Simulation summary

Task: estimate the GGA-PBE result for Ta3AlSi2C5 (Cm) (remark: doubtful: it includes the strain energy of another functional's geometry).
Answer: formation energy 0.08 eV per atom

Task: estimate the GGA-PBEsol result for Sn4Ni4AuAg (Pm, #6) (remark: doubtful: it includes the strain energy of another functional's geometry).
Answer: formation energy -0.22 eV per atom

Q: What does r²SCAN give for Hf3ZrTi2N6 (Pm) (remark: doubtful: it includes the strain energy of another functional's geometry)?
A: The formation energy is -1.97 eV per atom.

Task: estimate the GGA-PBE result for AlScGa2O6 (P1, #1) (remark: doubtful: it includes the strain energy of another functional's geometry).
Answer: formation energy -2.50 eV per atom

Q: What does RPBE give for W2MoO9 (P-3m1, #164)?
A: The formation energy is -2.00 eV per atom.

Task: estimate the DFT-LDA result for a 2D form of SbVC2 (R3m, #160) (thickness 1 layer) (remark: doubtful: it includes the strain energy of another functional's geometry).
Answer: formation energy 0.94 eV per atom

Q: What does GGA-PBEsol give for Cd5PbSeS4Te (Cm, #8)?
A: The formation energy is -0.49 eV per atom.

Q: What does rVV10 give for a 2D form of 3R-niobium disulfide (R3m, #160) (thickness 1 layer)?
A: The formation energy is -1.08 eV per atom.

Q: What does MACE-MPA-0 (machine-learned potential) give for a sheet of Zr2Sn2S4TeSe3?
A: The formation energy is -0.82 eV per atom.

Q: What does GGA-PBE give for Ga2AlIn3P5As (P1, #1)?
A: The formation energy is -0.33 eV per atom.

Q: What does DFT-LDA give for Sn2NiFe (P6/mmm, #191) (remark: doubtful: it includes the strain energy of another functional's geometry)?
A: The formation energy is -0.15 eV per atom.

Q: What does GGA-PBE give for Al3N2P (P3m1)?
A: The formation energy is -0.86 eV per atom.